First-principles data

[PBEsol] antifluorite Mg2Ge (Fm-3m): calculated density = 3.124 g/cm3, mean nearest-neighbor separation = 2.756 Å, a-axis length = 6.364 Å, mean Ge-site bond distance (CN = 8) = 2.756 Å [experiment: density = 3.08 g/cm³ (antifluorite), a = 6.378 Å]
[LDA] PbAl2SnO6 (P4/mmm): calculated density = 7.803 g/cm3, mean nearest-neighbor separation = 1.982 Å, a-axis length = 3.718 Å, c = 7.326 Å, mean Al-site bond distance (CN = 6) = 1.854 Å
[PBEsol] tetragonal ordered MgS0.8Te0.2 (I-4m2): calculated density = 2.568 g/cm3, mean nearest-neighbor separation = 2.489 Å, a-axis length = 4.134 Å, c = 28.56 Å, mean Mg-site bond distance (CN = 4) = 2.516 Å
[r2SCAN] cubic BaTiO3 (Pm-3m), started as Pmmm: calculated density = 6.077 g/cm3, mean nearest-neighbor separation = 2.163 Å, a-axis length = 3.994 Å, shortest interatomic distance involving Ti = 1.997 Å [experiment: density = 6.02 g/cm³ (cubic), a = 3.996 Å (cubic perovskite)]